IO6Rb5 (Cm) by DFT (r2SCAN) => energy cost of O2 loss 2.76 eV per molecule, weight fraction released as O2 in the first step 9.8 %
GdNa2O4Tl (Fmmm) by DFT (r2SCAN) (remark: the crystal is unstable) => energy cost of O2 loss 2.77 eV per molecule
Rb3Ag2O4 (Cmcm) by DFT (r2SCAN) => energy cost of O2 loss 1.23 eV per molecule, weight fraction released as O2 in the first step 3.0 %
Li4O5Os (C2/c) by DFT (r2SCAN) => energy cost of O2 loss 4.07 eV per molecule, weight fraction released as O2 in the first step 8.4 %
Cs3MnO4 (P21/m) by a search for the first decomposition (r2SCAN+U), in part estimated by learned potentials => energy cost of O2 loss 5.69 eV per molecule, weight fraction released as O2 in the first step 3.1 %
CoNi4O8P (I-4m2), species: O2, start: crystal by DFT (r2SCAN) (remark: the crystal is unstable) => energy cost of O2 loss 1.95 eV per molecule
O3PtRa (P63mc) by DFT (r2SCAN) => energy cost of O2 loss 2.67 eV per molecule, weight fraction released as O2 in the first step 2.6 %
KBa3Ag4O8 (I4/mmm) by DFT (r2SCAN) (remark: the crystal is unstable) => energy cost of O2 loss -0.15 eV per molecule
Ba2IrNbO6 (Fm-3m) by DFT (r2SCAN) => energy cost of O2 loss 3.39 eV per molecule, weight fraction released as O2 in the first step 1.2 %
Ra2NdBiO6 (I4/m) by DFT (r2SCAN) => energy cost of O2 loss 4.23 eV per molecule, weight fraction released as O2 in the first step 1.8 %
AgO2Rb2 (Immm) by DFT (r2SCAN) (remark: the crystal is unstable) => energy cost of O2 loss 0.14 eV per molecule
LaLi2O4Tl (I-42m) by a search for the first decomposition (r2SCAN), in part estimated by learned potentials (remark: the crystal is unstable) => energy cost of O2 loss 0.65 eV per molecule
KCu4MgV3O13 (P21/m) by DFT (r2SCAN) (remark: the crystal is unstable) => energy cost of O2 loss 2.93 eV per molecule